Computed values

Compound; Symmetry; Case; Functional; Perpendicular distance d_⊥ above the bulk-terminated terrace [Å]; Closest In-Al contact [Å]
Al; Fm3̄m; In solute atom at the (111) surface, In dopant occupying a surface Al lattice site in the middle of the terrace, one dopant per 8.5 Å step length, non-reconstructed (332) vicinal slab, 13.1 Å terraces, close-packed B-step with a triangular microfacet; DFT-PBEsol; 0.67; 2.93